[HSE06-D3(BJ)//r2SCAN+rVV10] (101) ZnF2, reaction Zn* + 2 F* + 2 Hacac(g) → Zn vacancy + Zn(acac)2(g) + 2 HF(g) at a top Zn atom (originally bonded to 5 F), lateral cell area of 1.32 nm² (remark: r2SCAN+rVV10 missed its lab check on which materials etch): overall reaction energy per removed atom = 2.39 eV
[RPBE//r2SCAN+rVV10] bulk solid phase of ZrO2 (space group P21/c), etch reaction ZrO2(s) + 4 CH3COOH(g) → Zr(CH3COO)4(g) + 2 H2O(g) (remark: only r2SCAN+rVV10 has a lab check's verdict): overall reaction energy per removed atom = -0.02 eV
[r2SCAN+rVV10] amorphous AlF3 (a-AlF3), reaction Al* + 3 F* + CO(g) → Al vacancy + AlF3(CO)(g) at a top Al atom (originally bonded to 5 F), lateral cell area of 1.39 nm² (remark: not checked against measurements; one site of one small amorphous model): overall reaction energy per removed atom = 3.65 eV
[HSE06-D3(BJ)//r2SCAN+rVV10] (001) SnF4, reaction Sn* + 4 F* + 3 CH3OH(g) → Sn vacancy + SnF(OCH3)3(g) + 3 HF(g) at a top Sn atom (originally bonded to 6 F), lateral cell area of 1.65 nm² (remark: r2SCAN+rVV10 missed its lab check on which materials etch): overall reaction energy per removed atom = 4.80 eV
[RPBE//r2SCAN+rVV10] ScF3(100) surface at a six-coordinate site, reaction Sc* + 3 F* + 2 NH3(g) → Sc vacancy + ScF3(NH3)2(g) at a top Sc atom (originally bonded to 6 F), lateral cell area of 1.62 nm² (remark: not checked against measurements; includes a rearrangement of the surface; the vacancy's form may be peculiar to r2SCAN+rVV10): overall reaction energy per removed atom = 2.24 eV
[RPBE//r2SCAN+rVV10] (100) LiF, reaction Li* + F* + iPrOH(g) → Li vacancy + Li(OiPr)(g) + HF(g) at a top Li atom (originally bonded to 5 F), lateral cell area of 1.18 nm² (remark: r2SCAN+rVV10 missed its lab check on which materials etch): overall reaction energy per removed atom = 3.97 eV
[ωB97M-V//r2SCAN+rVV10] amorphous HfOF2, reaction Hf* + 4 F* + 4 C2H6(g) → Hf vacancy + Hf(C2H5)4(g) + 4 HF(g) at a top Hf atom (originally bonded to 6 F), 1.39 nm² cell (remark: r2SCAN+rVV10 missed its lab check on which materials etch; one site of one small amorphous model): overall reaction energy per removed atom = 13.01 eV
[rev-vdW-DF2//r2SCAN+rVV10] (110) CuCl, reaction Cu* + Cl* + THF(g) → Cu vacancy + CuCl(THF)(g) at a top Cu atom (originally bonded to 3 Cl), lateral cell area of 1.60 nm² (remark: not checked against measurements; the whole slab distorted, so it may not be the real surface): overall reaction energy per removed atom = 1.11 eV